First-principles data

crystal  space group  system  method  remark  result
Sr3GaN3 (strontium gallium nitride)  P63/m, No. 176  conduction-band electrons  HSE06 + SOC  -  maximum power factor divided by relaxation time at 300 K 2.1 ×10¹⁰ W/(m K² s); maximum power factor divided by relaxation time at 600 K 5.8 ×10¹⁰ W/(m K² s); maximum power factor divided by relaxation time at 900 K 10 ×10¹⁰ W/(m K² s)
F2N4NbSr5  Amm2, No. 38  -  r2SCAN  has imaginary modes  frequency of the most unstable phonon mode -62 cm⁻¹
Na2MnTe2 (sodium manganese telluride)  Ibam, No. 72  -  r²SCAN+rVV10  -  maximum phonon wavenumber 221 cm⁻¹; highest LO phonon frequency at Γ 221 cm⁻¹; phonon band center 120 cm⁻¹; first-moment Debye temperature 230 K; largest gap in the phonon spectrum 0 cm⁻¹; zero-point vibrational energy 22.3 meV/atom
rutile VO2  P42/mnm  -  r²SCAN+U  -  average vibrational frequency of the vanadium atoms 282 cm⁻¹; average vibrational frequency of the oxygen atoms 434 cm⁻¹
ringwoodite (Mg2O4Si)  -  conduction-band electrons  HSE06 + SOC  -  maximum power factor divided by relaxation time at 300 K 2.6 ×10¹⁰ W/(m K² s); maximum power factor divided by relaxation time at 600 K 7.3 ×10¹⁰ W/(m K² s); maximum power factor divided by relaxation time at 900 K 13 ×10¹⁰ W/(m K² s)
Ag3F7Ge  Cm, No. 8  -  r²SCAN + SOC  The undoped crystal's own electrons and holes change the coefficient by 10 μV/K or more up to 10¹⁹ per cm³ at 900 K, and the second set's often at heavier doping and lower temperature too. Those values hang on the gap, and on giving electrons and holes the same relaxation time. r2SCAN usually makes a gap too narrow. HSE06 gives these bands a gap of 2.51 eV; The holes are so heavy that they may hop rather than move in bands, which the calculation assumes  electrical conductivity per relaxation time σ/τ of the undoped material in its most conductive direction at 900 K 0.010 ×10¹⁸ per Ω m s; undoped electrical conductivity over relaxation time along the second principal axis at 900 K 0.0093 ×10¹⁸ per Ω m s; electrical conductivity divided by relaxation time (undoped, third-best conducting axis, 900 K) 0.0086 ×10¹⁸ per Ω m s
Ga4Sb3As  I-42m  -  HSE06 + SOC  -  intrinsic Seebeck coefficient at 600 K with DOS scattering -542 μV/K; intrinsic Seebeck coefficient at 900 K with DOS scattering -355 μV/K
BaC2MgO6  R-3c, No. 167  -  r2SCAN  without LO-TO splitting  top zone-centre optical mode 1472 cm⁻¹
olivine-type Al2BeO4  -  temperature: 600 K  r2SCAN  -  phonon frequency at which cumulative κ_lat reaches 50% of the total 175 cm⁻¹; phonon frequency at which cumulative κ_lat reaches 90% of the total 402 cm⁻¹
orthorhombic Ag2SO4  Fddd  -  r2SCAN  -  Δa/a (%) per 1% ΔV/V 0.40; relative change in lattice constant b (%) for a volume expansion of 1% 0.65; Δc/c (%) per 1% ΔV/V -0.05
Ba2NbVO6 (barium niobium vanadium oxide)  I4/mmm, No. 139  -  r²SCAN+U  -  square root of the per-axis mean-square displacement (MSD) of Ba at 0 K 0.035 Å; square root of the per-axis mean-square displacement (MSD) of Nb at 0 K 0.030 Å; square root of the per-axis mean-square displacement (MSD) of V at 0 K 0.037 Å; square root of the per-axis mean-square displacement (MSD) of O at 0 K 0.056 Å
HfTiS4 (hafnium titanium sulfide)  C2/m, No. 12  temperature: 300 K  r²SCAN+rVV10  -  phonon frequency at which cumulative κ_lat reaches 50% of the total 41 cm⁻¹; phonon frequency at which cumulative κ_lat reaches 90% of the total 128 cm⁻¹
Nb2GaC  R3m  -  r2SCAN  -  Fermi-surface rms of the electron group velocity 0.53 ×10⁶ m/s; ω_log 23 meV; root-mean-square phonon energy ħω_2 weighted by electron–phonon coupling 34 meV; λ⟨ω²⟩ 500 meV²; phonon energy ħω where cumulative λ(ω) reaches λ/2 23 meV; highest phonon energy ħω_max 80 meV
NdYbS3 (neodymium ytterbium sulfide)  Cmcm, No. 63  temperature: 300 K  r2SCAN  -  intragrain lattice thermal conductivity along a for a grain size of 100 nm 3.0 W/(m·K); lattice thermal conductivity along the b axis within a single 100 nm grain 1.2 W/(m·K); c-axis lattice thermal conductivity of a single 100 nm grain 1.4 W/(m·K)
Ca2B2O5  P212121  -  r2SCAN  signs depend on the cell's orientation  piezoelectric constant e14 -0.03 C/m²; piezoelectric constant e25 0.16 C/m²; piezoelectric constant e36 0.05 C/m²
MgZnSe2 (magnesium zinc selenide)  Pna21, No. 33  -  r²SCAN+rVV10  -  square root of the per-axis mean-square displacement (MSD) of Mg at 0 K 0.060 Å; square root of the per-axis mean-square displacement (MSD) of Zn at 0 K 0.049 Å; square root of the per-axis mean-square displacement (MSD) of Se at 0 K 0.044 Å